Simulation summary

compound, space group, case, method, remark, result
HfF4 (-111) surface, -, "reaction Hf(CH3)* + 3 F* → Hf vacancy + HfF3(CH3)(g) at a top Hf atom (originally bonded to 6 F), in-plane supercell area: 1.78 nm2", RPBE//r²SCAN+rVV10, not checked against measurements, desorption energy of the etch product 0.97 eV
ordered Hf0.5Zr0.5O2, Pc, "O self-interstitial, spin magnetic moments of 1 and 0 μB in charge states +1 and 0, respectively", DD-r²SCAN, "one charge is never the lowest (negative U); the carrier changes its orbital on the way; the host also self-traps holes; from an extrapolated curve; such barriers missed their lab check, and real ones can be far lower", classical capture barrier from the configuration-coordinate curves (hole capture at charge 0) 0.00 eV
ditantalum carbide (Ta2C), P-3m1, "Ir dissolved, chemical potentials bounded by the elemental phases or spontaneous vacancy formation, competing compounds not considered", RPBE on r²SCAN geometries, the same calculation in r2SCAN missed its lab check; this route is in doubt, "equilibrium activation energy of diffusion by Ta vacancies, from its most stable site (Ta-rich) 7.16 eV; equilibrium activation energy of diffusion by Ta vacancies, from its most stable site (C-rich) 6.17 eV"
amorphous In-Ga-Zn oxide (In:Ga:Zn = 5:1:3), -, "Zn atom (bonded to 3 O; to 4 O without the defect; 2.59 Å from the defect) at an O vacancy (charge 0; the missing O was bonded to 2 In, 1 Ga and 1 Zn; nearest metals In at 1.7 Å, In at 1.9 Å, Zn at 2.6 Å, Ga at 3.2 Å and Ga at 3.3 Å)", r²SCAN, not checked against measurements; a learned potential made the glass; with the core hole its sign may differ, initial-state Zn 1s binding-energy shift (relative to its element's mean in the defect-free film) 0.88 eV; initial-state Zn 1s binding-energy shift (relative to the same atom without the defect) 0.41 eV
gaseous TiCp(OH)3, -, name: (cyclopentadienyl)trihydroxotitanium, binary-encounter-Bethe (BEB) theory on G0W0 levels//ωB97X-D3(BJ), not checked against measurements, "electron-impact ionization rate coefficient (Maxwellian electrons, kT = 2 eV) 5.6e-16 m³/s; electron-impact ionization rate coefficient (Maxwellian electrons, kT = 3 eV) 4.4e-15 m³/s; electron-impact ionization rate coefficient (Maxwellian electrons, kT = 5 eV) 2.8e-14 m³/s; electron-impact ionization rate coefficient (Maxwellian electrons, kT = 10 eV) 1.5e-13 m³/s"
ordered Ga0.875Al0.125As, F-43m, "substitutional Si impurity at the Ga site, chemically ordered alloy, 4a site, 4 As neighbors, mean bond length 2.46 Å, elemental reservoirs", rev-vdW-DF2 with HSE06 band edges, not checked against measurements, formation energy with Fermi level in mid gap 0.83 eV; most stable charge with Fermi level in mid gap 1 e
amorphous In-Ga mixed oxide with a molar In-to-Ga ratio of 3:1, -, "O atom (bonded to 3 In at 2.06 to 2.14 Å), pristine, quenched model 8", HSE06 on r²SCAN geometries, such values missed their lab check; a learned potential made the glass, quadrupole coupling C_Q of ¹⁷O 5.01 MHz
zinc-blende gallium monoarsenide, -, "substitutional F impurity at the As site, spin magnetic moments of 1 and 0 μB in charge states +1 and 0, respectively", HSE, one charge is never the lowest (negative U); it has rearranged away from the named sites; one vibration describes it poorly; such values missed their lab check, "effective phonon energy (charge +1, along the +1/0 configuration coordinate) 9 meV; Huang Rhys factor (charge 0, from the geometry of charge +1) 57; effective phonon energy (charge 0, along the +1/0 configuration coordinate) 15 meV; emission width at 0 K (electron capture at charge +1) 0.13 eV"